First-principles data

Task: estimate the r2SCAN+rVV10 result for the band of the Si-H stretch of SiH bonded to B and two Si (one mode per cell) at the reacting site after the step BH3(g) → BH2* + H* (at the two atoms of one dimer (bare Si and bare Ge)) on otherwise H-covered Si(001)-2×1 (2.4 nm² cell) (remark: not checked against measurements; this method's intensities are noisy on Si and Ge, and weak ones by twofold or more; the product may have lower forms).
Answer: infrared intensity per cell for polarization perpendicular to the surface 8.8 km/mol

Task: estimate the HSE06 ΔSCF on r2SCAN geometries result for interstitial nitrogen next to substitutional sulfur on the nitrogen site in GaN (charge 0, atom: N with 1 S at 1.64 Å and 3 Ga at 1.87 to 2.28 Å, 1.6 Å from the defect) (remark: such values missed their lab check).
Answer: ΔEB(N 1s) relative to the perfect crystal -0.42 eV

Q: What does DD-PBE0 on HSE06 geometries give for substitutional tantalum on the silicon site in β-Si3N4 (charge 0, spin 1/2, about Cs symmetry, nucleus: Si with 4 N at 1.70 to 1.73 Å, 3.2 Å from the atom with the most spin) (remark: the isotropic part lacks core polarization)?
A: The Si-29 contact hyperfine constant is -29.3 MHz and the ²⁹Si anisotropic hyperfine parameter b (with A∥ = a + 2b) is -1.99 MHz.

Task: estimate the RPBE//r2SCAN+rVV10 result for the etch step (*Ge)3GeCl + Cl(g) → (*Ge)2GeCl2 + *Ge• (Cl• breaking the Ge-Ge back bond) on Cl-terminated Ge(111) with one Cl per top-layer Ge atom (1.25 nm² cell) (remark: r2SCAN+rVV10 missed its lab check on barriers; a barrierless path may exist; a lower path may exist; its electronic state is in doubt; semilocal DFT tends to lower or remove radicals' barriers; the saddle may be that of another motion).
Answer: Ea from an intermediate 0.21 eV, backward barrier from an intermediate 0.77 eV and maximum energy climb along the reaction path, from any state to a later one 0.56 eV

Task: estimate the HSE06 on r2SCAN+rVV10 geometries result for Al in place of Ti at the 180° domain wall on (100) in tetragonal PbTiO3 (with a and b clamped to SrTiO3, charge -1, defect at (0.5, 0.5, 0.5) of the non-polar parent's cell, one defect per 65 Å² of wall) (remark: not checked against measurements; uncorrected for its images' field, which can attract the wall).
Answer: defect binding energy at the domain wall, where positive values favour binding 0.137 eV and absolute energy difference between the two domains 0.002 eV

Q: What does rev-vdW-DF2 give for the elementary step SiC(CH3)(NCH3)2* → Me-amd* + Si* on Ru(10-11) (Me-amd = N,N'-dimethylacetamidinate) (Me-amd: N,N'-dimethylacetamidinate) (remark: this method missed its lab check)?
A: The activation energy from the adsorbed reactant is 0.10 eV.

Task: estimate the optB86b-vdW on r2SCAN geometries result for substitutional silver on the cobalt site in CoSi2 in Fm-3m (remark: not checked against measurements).
Answer: E_sol(Ag), μ_Ag = E_bulk(Ag), μ_Co = E_bulk(Co) 2.91 eV

Q: What does B2GP-PLYP-D3(BJ)//ωB97X-D3(BJ) give for the gas-phase dissociative ionization e⁻ + YH(OMe)2 → Y(OMe)2⁺ + H + 2 e⁻ (remark: not checked against measurements)?
A: The reaction threshold energy from thermochemistry at 0 K is 8.27 eV.

Q: What does r2SCAN give for interstitial O near the interface of amorphous HfO2 on amorphous InGaZnO4 (0.5 Å into the amorphous HfO2 from interface 1, bonded to 1 O + 1 Zn at charge +2, bonded to 1 Hf + 1 In + 1 Zn at charge -2) (remark: one site in one model; shallow levels aren't counted; includes a wider rearrangement of the stack; the defect moves or rebonds away from this site; its depth differs with its charge)?
A: The lowest-formation-energy charge state with the Fermi level at the valence band edge of amorphous InGaZnO4 is 1 e and the stable charge state at the CBM of amorphous InGaZnO4 is -2 e.

Q: What does r2SCAN-D4/SMD//B3LYP-D4 with no outer waters give for the aqueous conversion of [WO(HO2)(O2)2(H2O)]⁻ (distorted pentagonal bipyramidal, singlet, ligand bound by 5 O, protonated at O) to [WO(H2O2)(O2)2(OH)]⁻ (pentagonal bipyramidal, singlet, ligand bound by 4 O and 1 OH, protonated at O and coordinated O) (balanced by liquid water; ligand, in any protonation state: peroxide) (remark: not checked against measurements; a structure keeps a stray imaginary mode)?
A: The Gibbs energy change under standard-state conditions at 25 °C is 5.5 kJ/mol.

Q: What does HSE06 ΔSCF on r2SCAN+rVV10 geometries give for a C atom (bonded to 3 H and C; one of 8 alike) of gaseous tetrakis(diethylamido)titanium (Ti(NEt2)4) (isolated molecule)?
A: The C 1s binding energy (referenced to the vacuum level, calibrated to one measured line) is 289.96 eV and the C 1s BE shift from C with 4 bonded H neighbors in CH4 vapor is -0.88 eV.

Q: What does PBEsol give for the band of the Si-O stretch of O bonded to Hf and Si (mixed with the symmetric Hf-O stretch of O bonded to Hf and Si; the higher in wavenumber of 2 such; one mode per cell) at the reacting site after the step Hf-O-H* + SiCl4 → Hf-O-SiCl3* + HCl (earlier: HfCl4 binds at O-H and loses Cl as HCl, then H2O replaces the grafted group's Cl with OH, releasing HCl (three times)) on hydroxylated α-cristobalite SiO2(101) (single silanols, 4.9 OH/nm²) (1.6 nm² cell) (remark: not checked against measurements; a dipole slope is far from the other methods'; the product may have lower forms; rough, from few k-points)?
A: The IR intensity per cell summed over both in-plane directions is 440 km/mol.